Simulation summary

Sr3RuO6 [P21/c, #14] by r2SCAN -> nearest neighbours (Ru–O) 1.91 Å, nearest neighbours (Sr–O) 2.40 Å
CaCuZnSn2 [I-4m2, #119] by r2SCAN -> mean Bader basin volume (Ca) 15.5 Å³, mean Bader basin volume (Cu) 18.0 Å³, mean Bader basin volume (Zn) 17.8 Å³, mean Bader basin volume (Sn) 30.0 Å³